1. Sc4TiN5 in No. 139: r2SCAN meta-GGA magnetic moment 0.00 μB per atom
2. α-La2WO6: r2SCAN meta-GGA magnetic moment 0.00 μB per atom
3. double perovskite Pb2MgTeO6 in No. 225: HSE06 hybrid DFT E_form -1.42 eV atom⁻¹
4. Bi2SiSe4 in No. 166, (0001) surface plane: r2SCAN+rVV10 specific surface energy 0.15 J/m2
5. NiO(OH) in Cm: r2SCAN+U density 4.64 g/cm^3, ΔE vs. competing phases 41 meV/atom [measured: NiO(OH) (β): density 4.62 g/cm³ (powder, X-ray diffraction)]
6. Cs2Mg3SnP4 in No. 72, temperature: 1200: PET-MAD, by classical dynamics at 300 K coefficient of linear thermal expansion (CLTE) at room temperature from MD simulations using a universal machine-learning potential 22.9 ppm/K
7. CuC32N8F16 in No. 2: r2SCAN meta-GGA computed smallest valence-to-conduction band separation at the same k-point 1.10 eV
8. GaCrTeO6 in No. 102: r2SCAN+rVV10 (remark: or more) maximum eigenvalue of the hole effective-mass tensor 50 m_0
9. Cs2MnF4 in I4/mmm, gap: HSE06, wavelength: 589, thickness: 500: an independent-particle absorption spectrum (r2SCAN+U, shifted to HSE06's gap) computed optical absorption edge minus bandgap 1.16 eV, refractive index at 589 nm 1.56, birefringence Δn at 589 nm 0.001
10. BaDyCuTe3 in No. 63: r2SCAN+rVV10 (remark: 4f moments left out) magnetic moment 0.00 μB per atom
11. CaLaMgTaO6 in Pc, (101) surface: r2SCAN meta-GGA specific surface energy 1.47 J/m2
12. gugiaite (Ca2BeSi2O7): r2SCAN meta-GGA electronic contribution to the dielectric constant 2.85, lowest optical phonon frequency ω_opt(Γ) 93 cm⁻¹, maximum zone-center phonon frequency with LO-TO splitting 1107 cm⁻¹
13. Pb4SCl6 in Cm: r2SCAN+rVV10 magnetic moment 0.00 μB per atom
14. Ba15MgO4F24 in No. 8, (201) surface plane: r2SCAN meta-GGA specific surface energy 0.37 J/m2
15. Mn3Pd5Sn2 in R-3m, neutral Mn vacancy, Mn-rich: r2SCAN meta-GGA E_form 1.05 eV
16. Cs2PbO2 in No. 2, (001) surface plane: r2SCAN+rVV10 specific surface energy 0.32 J/m2
17. Dy5Hg2Sn in No. 140: r2SCAN meta-GGA mean atomic volume 27.4 Å³/atom
18. Ca3Rh2P2 in No. 57: r2SCAN meta-GGA magnetic moment 0.00 μB per atom
19. BaPd5As2 in No. 71: r2SCAN meta-GGA magnetic moment 0.00 μB per atom
20. Zr5Ge2Bi2 in Cmce: r2SCAN meta-GGA mean atomic volume 22.1 Å³/atom
21. inverse perovskite Nd3PbN: r2SCAN meta-GGA rigidity modulus 51 GPa, modulus of elasticity in tension 126 GPa
22. Ge3AsP2 in C2/m: r2SCAN+rVV10 E_form -0.03 eV atom⁻¹
23. Tl23Mg4AuCl32 in Cmmm: HSEsol magnetic moment 0.00 μB per atom
24. HfZrAs in No. 58: r2SCAN meta-GGA bulk modulus B_0 137 GPa